Calculated properties

am-SiO2 with a surface concentration of 4.1 Si-CH3 moieties per nm², O atom (in a molecule with no bond to the surface; bonded to S; one of 2 alike) of intact adsorbed MeSO3H, coverage 0.69 per nm² | HSE06 ΔSCF on r2SCAN+rVV10 geometries (remark: its lab check passed, but had no case like this; one small patch, and a learned potential made the glass) | O 1s BE (vs. E_vac of the adsorbate-free surface, one-point calibration to experiment): 536.78 eV | O 1s binding energy shift relative to the substrate peak: -0.50 eV